diamond cubic Si (space group Fd-3m), Bi on Si's site next to Ge on Si's site, charge +1 by r2SCAN meta-GGA (remark: such values missed their lab check; one k-point can split like atoms by about 0.3 eV; the frozen core may make Si's shifts 10 to 20% too large) → initial-state Si 2p binding-energy shift from the perfect crystal (mean over 3 atoms 3.0 Å from the defect's centre) 0.37 eV, initial-state Si 2p binding-energy shift from the perfect crystal (mean over 3 atoms 3.3 Å from the defect's centre) 0.58 eV, initial-state Si 2p binding-energy shift from the perfect crystal (mean over 5 atoms 4.0 Å from the defect's centre) 0.29 eV, initial-state Si 2p binding-energy shift from the perfect crystal (mean over 2 atoms 4.1 Å from the defect's centre) 0.31 eV, initial-state Si 2p binding-energy shift from the perfect crystal (mean over 3 atoms 4.8 Å from the defect's centre) 0.20 eV